First-principles data

compound & space group & functional & shear elastic modulus [GPa] & Young's modulus of elasticity [GPa] \\
\hline
TaNb$_{2}$Mo$_{2}$ & No. 139 & r²SCAN & 64 & 174 \\
La$_{4}$In$_{4}$O$_{11}$ & No. 1 & r²SCAN & 53 & 140 \\
MoOF$_{3}$ & No. 14 & r²SCAN & 14 & 32 \\
WB$_{4}$ & No. 194 & r²SCAN & 229 & 550 \\
Ag$_{2}$CdGeTe$_{4}$ & No. 82 & r2SCAN+rVV10 & 14 & 37 \\
Ba4SI3 & P2/c & r²SCAN & 13 & 34 \\
MnCuGa & No. 194 & r2SCAN+rVV10 & 70 & 176 \\
Li$_{4}$Fe(P$_{3}$O$_{9}$)$_{2}$·4H$_{2}$O & No. 2 & r2SCAN+U & 19 & 48 \\
Li$_{5}$InS$_{4}$ & No. 59 & r2SCAN+rVV10 & 21 & 52 \\
SrAg8Al4 & I4/mmm & r²SCAN & 32 & 86 \\
BaSn2S3 & P21/m & r2SCAN+rVV10 & 22 & 54 \\
Hf$_{3}$ON & No. 161 & r²SCAN & 127 & 318 \\